Computed values

Crystal & Case & Theory & Remark & Isotropic ²⁵Mg hyperfine coupling a [MHz] & Axial ²⁵Mg hyperfine coupling b (A∥ = a + 2b) [MHz] \\
\hline
magnesium monoxide & substitutional N impurity at the O site complexed with a H interstitial, charge +1, spin 1/2, about Cs symmetry, nucleus: Mg with 1 H at 1.94 Å, 5 O at 1.96 to 2.14 Å and 1 N at 2.29 Å, 2.29 Å from the atom with the most spin, mean of 2 alike & PBEsol on HSE06 geometries & the isotropic part lacks core polarization & 1.75 & -0.43 \\